Computed values

crystal	symmetry	method	result
BiTaO4 (bismuth tantalate)	Cmcm, orthorhombic	DFT (PBEsol)	absorption edge at α = 10 μm⁻¹ 3.895 eV; reflectivity R(λ = 589 nm) 15.57 %; real refractive index (589 nm) 2.304; imaginary part of the refractive index at 589 nm 0.000; real refractive index (193 nm) 2.433; imaginary part of the refractive index at 193 nm 1.320
cadmium strontium scandium oxide (CdSrSc4O8)	P-31m, trigonal	HSE06 hybrid DFT	ΔEf -2.86 eV per atom
Ti3VSi2N2	P-3m1, trigonal	PET-OMat-S (machine-learned potential)	ΔEf -1.14 eV per atom
titanium germanide (TiGe)	Cmmm, orthorhombic	DFT-LDA	wavenumber of the lowest-lying optical phonon at the Brillouin zone centre (negative if imaginary) 81.39 cm-1